Computed values

Au7Al3 (space group C2/m, monoclinic) / PBEsol / density of states within about 0.2 eV of the Fermi level 0.244 states/eV per atom